* bare W(110), reaction Hf(OiPr)4 → C12H27HfO4* + H* (by C-H scission; Hf(OiPr)4 = tetraisopropoxohafnium) at a full inhibitor layer of butanethiol (bound by BuSH → C4H9* + S* + ½ H2; 2.7 per nm²), 1.48 nm² cell, gas at 10 Pa: transition-state theory on r2SCAN+rVV10 (remark: not checked against measurements; an unconfirmed saddle; with estimated vibrations) Arrhenius activation energy of the reaction from the adsorbed state at 250 °C 1.22 eV, log₁₀ of the Arrhenius prefactor for the surface reaction starting from the adsorbed state, in s⁻¹, at 250 °C 9.6, log10 of the forward rate constant from the adsorbed state (s⁻¹) at 250 °C -2.1, base-10 logarithm of the reverse rate coefficient in s⁻¹ at 250 °C 0.7, log10 γ (γ = reaction probability per collision) at 250 °C -13.5